hydroxylated (-111) surface of monoclinic ZrO2 with 4.5 bridging OH groups per nm², surface Zr atom (bonded to 6 O, and to O of the adsorbate; 1.7 Å below the adsorbate-free surface's top heavy atom) beside intact adsorbed iPrOH, coverage 0.75 per nm² by r2SCAN ΔSCF on r2SCAN+rVV10 geometries (remark: its lab check passed, but had no case like this; its calibration, in a metal, may not carry over; a bond of the surface opens; less sure for a transition metal in a compound) → core-level Zr 3d5/2 binding energy (from the vacuum level of the adsorbate-free surface, calibrated to one measured line) 186.16 eV